First-principles data

crystal & case & theory & remark & defect concentration at which κ$_{latt}$(300 K) is 10% below its defect-free value [per cm³] & defect concentration at which κ$_{latt}$(300 K) is 50% below its defect-free value [per cm³] \\
\hline
diamond cubic silicon & substitutional Sb dopant, charge +1, no free-carrier scattering & PBEsol (partly with r2SCAN force constants) + T-matrix and Boltzmann transport & the same calculation in r2SCAN missed its lab check on dopants that give free carriers & 3.6e+18 & 9.1e+19 \\